First-principles data

At the AM05 level, Ta3Nb2VN6 (P31m) (remark: doubtful: it includes the strain energy of another functional's geometry) shows an enthalpy of mixing ΔH_mix from the P31m end members TaNbN2 and TaVN2 of -2.966 meV/atom.